Simulation summary

Compound & Space group & System & Theory & Remark & Result \\
\hline
second intermediate in the aqueous cleavage of the Si-P bond of SiF3-PH2 (a cluster model of phosphorus-doped silicon) by HF2⁻ & - & 3 further explicit waters, etchant at 1 mol/L, associative path; at this point: adduct & ωB97M-V/SMD//B3LYP-D4 & - & Si-P Wiberg bond order (bond to the leaving group) 0.70; intrinsic atomic orbital charge on the central Si 1.81 e; intrinsic atomic orbital charge on the leaving P -0.31 e \\
clean (110) surface of tantalum & - & surface Ta atom (bonded to 10 Ta, and to Cl of the adsorbate; level with the adsorbate-free surface's top heavy atom; one of 2 alike) beside the adsorbed product of the step AlCl3 → AlCl2* + Cl*, adsorbate coverage of 0.81 per nm² & r2SCAN on r2SCAN+rVV10 geometries & the product may have lower forms & Bader charge of Ta (ground state) 0.08 e; Bader charge of Ta (with the core hole, counting its charge) -0.60 e \\
one V atom adsorbed on bare NiSi(010) (Pnma, b < a and b < c) & - & - & rev-vdW-DF2 & the same calculation in r2SCAN+rVV10 missed its lab check on barriers; the adatom is metastable, as it's lower once it enters or rearranges the surface; probably depends on the cell's size; functionals disagree on its spin; the thin slab distorts; the surface is metastable, as it has a lower form & hopping diffusion barrier in the easiest direction 1.438 eV; hopping diffusion barrier in the second easiest direction 1.968 eV \\
F/a-HfO2 at 6.7 F atoms nm⁻² & - & C atom (bonded to 2 H, C and Al, and to Hf of the surface) of intact adsorbed AlEt3, adsorbate coverage of 0.84 per nm² & r2SCAN on r2SCAN+rVV10 geometries & one small patch, and a learned potential made the glass; the surface is metastable, as it has a lower form & Bader charge of C (ground state) -0.66 e; Bader charge of C (with the core hole, counting its charge) -1.33 e; adsorbate's gain of Bader electrons with the core hole (which overstates the charge transfer) 0.16 \\
an O vacancy near the interface of HfO2/SiO2 on Si0.5Ge0.5(001) strained to Si & - & 0.3 Å into the Si0.5Ge0.5 from interface 1, the upper (001) face of Si0.5Ge0.5 against SiO2, total charge +1, reaction: Si-H-Si → Si-Si + H on a nearby anion & r2SCAN + harmonic transition-state theory & one path at one site in one model; the products have a lower arrangement; only H's modes are counted; no tunnelling; not checked against measurements & kinetic isotope effect on the reverse rate, hydrogen over deuterium (at 125 °C) 4.6; kinetic isotope effect on the reverse rate, hydrogen over deuterium (at 400 °C) 2.6 \\
Pca2_1 Hf0.5Zr0.5O2(111) ferroelectric capacitor with Pt(111) electrodes under short-circuit boundary conditions & - & 6 cation planes thick, ordered alloy, fcc Pt strained to fit the film, abrupt single-domain model, polarization counted from cubic fluorite, with 1 O added for each outermost cation at its top interface, polarized toward the top interface & PBEsol on r2SCAN+rVV10 geometries & not checked against measurements; an electrode reconstructed; an electrode reconstructed in the reference capacitor & shift of the top interface's electron barrier from the stoichiometric interface's 0.83 eV \\
gaseous Si(OH)(OtBu)2 & - & name: bis(tert-butoxo)(hydroxo)silicon & G0W0@ωB97X-D3(BJ)//ωB97X-D3(BJ) & not checked against measurements & binding energy of occupied level 7 (counted from the highest, with levels of like energy grouped) 12.6 eV; binding energy of occupied level 8 (counted from the highest, with levels of like energy grouped) 12.9 eV; binding energy of occupied level 9 (counted from the highest, with levels of like energy grouped) 13.1 eV; binding energy of occupied level 10 (counted from the highest, with levels of like energy grouped) 13.1 eV; binding energy of occupied level 11 (counted from the highest, with levels of like energy grouped) 13.3 eV; binding energy of occupied level 12 (counted from the highest, with levels of like energy grouped) 13.6 eV \\
zinc-blende Si0.5Ge0.5 & F-43m, no. 216 & interstitial Co atom, ordered alloy, q = +1, S = 1, approximately Td symmetry & PBEsol on HSE06 geometries & - & net spin on all the Co atoms 1.40 electrons; net spin on all the Ge atoms 0.18 electrons; net spin on all the Si atoms 0.42 electrons \\
anatase TiO2 & - & Co dopant on a Ti site, charge +2, spin 3/2, about C1 symmetry, nucleus: Co with 6 O at 1.76 to 1.93 Å, part of the defect and with the most spin & PBEsol on HSE06 geometries & not checked against measurements; a lower, rearranged state exists; another electronic state than HSE06's & quadrupole coupling eQVzz/h of ⁵⁹Co -44.9 MHz \\
nitrogen on the oxygen site with added hydrogen near the interface of a-HfO2 on a-In3GaZn2O8 & - & 2.6 Å into the a-In3GaZn2O8 from interface 1 & HSE06 & one site in one model; not checked against measurements & binding energy (positive if bound) relative to interstitial H 6.3 Å into the amorphous In3GaZn2O8 (Fermi level at the CBM of amorphous In3GaZn2O8) 0.68 eV \\
cubic Mo3Si & Pm-3n, no. 223 & Li dopant on a Si site & r2SCAN & - & Bader charge of Li 0.81 e; magnetic moment of Li 0 μB; relaxation volume -0.3 Å³; shortest Li-Mo distance 2.73 Å \\
orthorhombic TiSi & Pnma, no. 62 & Ga diffusion by exchange with a vacancy, substituting for Si, with an Si vacancy partner, cell setting b < c < a & r2SCAN & not checked against measurements & solute-vacancy binding energy (positive if they attract) -0.03 eV \\